Computed values

Compound	Space group	Case	Functional	Remark	Total magnetic moment per atom [Bohr magnetons per atom]
VHf₂Se₄Te₂	P3m1	-	r2SCAN+D3(BJ)	-	0.13
Zr3MnO	Pm-3m	-2% uniaxial strain along [110]	PBEsol	-	0.52
Fe2Co3	I4/mmm	-	MS1	-	2.20
MnHgSe₂	R3m	-	PBEsol	not the ground state	1.25
MoV2S4Se2	P-3m1	-	rVV10	-	0.16
InNiAu₂	I4/mmm	at the lattice parameters of Au₂AgIn	LDA	-	0.00
GaCo₂Sc₃	P4/mmm	-2.4% axial strain in the [001] direction	WC	-	0.13
Mn₂Hg₂S₃Te	Pm	-	r2SCAN	-	0.00
Bi₂Mn₂Sr	P3̄m1	at the lattice parameters of CaMn₂Bi₂	r2SCAN+SOC	-	1.96
Cd₂Fe	Cmcm	-	PBEsol+SOC	-	0.84
Ni₇Co	Fm3̄m	at the lattice parameters of CoIr₇	PBEsol	-	0.88
IrRuMoO₆	P3m1	+1% biaxial strain parallel to (0001)	mBEEF	-	0.22